compound & space group & system & functional & I Bader charge [e] & V_Bader(I) [Å^3] \\
\hline
rhodium aluminide & No. 221 & interstitial iodine diffusion, highest saddle point for 3D diffusion, I coordinated by 3 Al and 6 Rh, host Al displaced from lattice sites & DFT-r2SCAN & -0.71 & 20.2 \\